First-principles data

harmonic transition-state theory on rev-vdW-DF2 run on NH3* + F* → NH2* + HF* on IrAl(110) (Al/Ir termination) (remark: this method missed its lab check on barriers; a lower minimum lies just before the saddle) finished: log₁₀(k_1/s⁻¹), forward step, per site with θ = 1 for each adsorbed reactant, T = 200 °C = 1.3, log₁₀(k_1/s⁻¹), forward step, per site with θ = 1 for each adsorbed reactant, T = 300 °C = 3.1, log₁₀(k_1/s⁻¹), forward step, per site with θ = 1 for each adsorbed reactant, T = 400 °C = 4.3